{"compound": "Al6Cu3Co", "space_group": "P3m1", "system": "(11-20)-oriented surface, t_film = 4.1 Å", "method": "HSE06", "work function φ [eV]": 4.57}
{"compound": "BiSn2SbSe6", "space_group": "R3", "method": "r2SCAN+rVV10", "volume per atom [Å³/atom]": 28.9}
{"compound": "Cr3Si-type PtV3", "system": "Cr_Pt center, on 1 of 8 sublattice sites", "method": "r²SCAN", "density of electronic states g(E) within roughly 0.4 eV on either side of the Fermi level [states/eV per atom]": 1.018}
{"compound": "MoWTe4", "space_group": "Cmm2", "system": "two-dimensional (2D) nanosheet, thickness of 3 layers", "method": "r2SCAN+rVV10", "average nearest-neighbor distance ⟨d_NN⟩ [angstrom]": 2.720, "out-of-plane distance between the outermost atoms [angstrom]": 18.13, "average layer-to-layer distance [angstrom]": 7.267}
{"compound": "VTiO4", "space_group": "P2_12_12_1", "method": "r²SCAN", "ρ [g/cc]": 4.305, "average nearest-neighbor distance ⟨d_NN⟩ [angstrom]": 1.825, "lattice parameter a [angstrom]": 5.125, "lattice constant b [angstrom]": 5.380, "c lattice constant [angstrom]": 9.111, "mean separation ⟨d⟩ between titanium and its 6 closest neighbors [angstrom]": 1.963}
{"compound": "Fe15Ni", "space_group": "Pm-3m", "system": "Cr substituting for Fe (site 4 of 4), 1 in 30", "method": "GGA-PBEsol", "remark": "doubtful", "density of electronic states g(E) within roughly 0.4 eV on either side of the Fermi level [states/eV per atom]": 0.971, "electron spin polarization in an energy window around E_F [%]": 7.05, "total spin moment per cell [μ_B]": 64.49, "maximum local spin moment [μ_B]": 2.521}
{"compound": "ZrHf2S3Se3", "space_group": "P31m", "method": "HSE06+D3", "volume per atom [Å³/atom]": 24.3}
{"compound": "CsRbPbCd2Se4", "space_group": "Cm", "method": "rSCAN", "remark": "doubtful: it includes the strain energy of another functional's geometry", "formation energy from the elements [eV per atom]": -0.97}
{"compound": "TaZrC2", "space_group": "Pmmn", "system": "(010)-oriented surface, t_film = 4.6 Å", "method": "r2SCAN+rVV10", "remark": "doubtful: it includes the strain energy of another functional's geometry", "specific surface energy [J m-2]": 2.09}
{"compound": "RuVTa6", "space_group": "I4/mmm", "system": "Cu_Ru center, on 1 of 4 sublattice sites", "method": "r²SCAN", "substitutional energy [eV]": 2.07}
{"compound": "InMg7", "space_group": "C2/m", "system": "In_i[0] center, supercell of 32 atoms, under magnesium-rich conditions", "method": "GGA-PBEsol", "ΔE_f [eV]": 1.63}
{"compound": "NiIr4W5", "space_group": "P4/mmm", "system": "(110)-oriented surface, t_film = 7.7 Å", "method": "r²SCAN", "average nearest-neighbor distance ⟨d_NN⟩ [angstrom]": 2.618, "film thickness measured between the outermost atomic centers [angstrom]": 5.704, "minimum nearest-neighbour distance [angstrom]": 2.461}
{"compound": "Zr8Ge2C3N3", "space_group": "P-3m1", "system": "V_Zr[0] center (next to 6 N), 48-atom simulation cell", "method": "HSE06", "density of electronic states g(E) within roughly 0.4 eV on either side of the Fermi level [states/eV per atom]": 0.236}
{"compound": "Pd2AsSe", "space_group": "P2_1/c", "system": "Se_i[0] center, 32-atom simulation cell", "method": "HSE06", "density of electronic states g(E) within roughly 0.4 eV on either side of the Fermi level [states/eV per atom]": 0.346}
{"compound": "SnGa2Pd3Sr3", "space_group": "Amm2", "method": "PET-OMAD-S (machine-learned potential)", "volume per atom [Å³/atom]": 22.2}
{"compound": "ScZr2Zn3", "space_group": "P4/mmm", "system": "neutral Zr vacancy, 24-atom cell", "method": "r²SCAN", "mean outward displacement of first-shell atoms from the defect site [angstrom]": -0.137, "maximum host-atom displacement Δr_max [angstrom]": 0.284}